Formula & Space group & Theory & Remark & Energy of mixing from RbCl and RbBr in the Fm-3m structure [meV/atom] \\
\hline
Rb$_{2}$BrCl & P4/mmm, no. 123 & DFT (PBE) & doubtful: it includes the strain energy of another functional's geometry & 7.804 \\